monoclinic Sc$_{6}$SbSe$_{5}$ [C2/m, No. 12] by r²SCAN -> mean atomic volume 21.2 Å³/atom
tetragonal Bi$_{2}$Zr$_{4}$Sb [I-42d, No. 122] by r²SCAN -> mean atomic volume 24.1 Å³/atom